Simulation summary

Task: estimate the DFT-PBEsol result for Al3Cu4Ir (No. 156).
Answer: bulk modulus 147 GPa

Task: estimate the HSEsol result for InAgZr (No. 216).
Answer: bulk modulus 108 GPa

Task: estimate the AM05 result for MgCa3O (No. 221).
Answer: bulk modulus 45 GPa

Task: estimate the DFT-PBEsol result for CaLaIrZn (Amm2).
Answer: bulk modulus 63 GPa